| formula | space group | system | method | donor ionisation energy E$_{C}$ − E$_{D}$ of the defect, calculated with r2SCAN alone [eV] | defect acceptor level E$_{A}$ − E$_{V}$ (r2SCAN only) [eV] | distance of the defect's deepest level from the nearer of the VBM and CBM (r2SCAN alone) [eV] |
|---|---|---|---|---|---|---|
| GaAlN2 | P3m1 | O on N's site | r²SCAN, between its own band edges | 0.04 | 3.39 | 0.04 |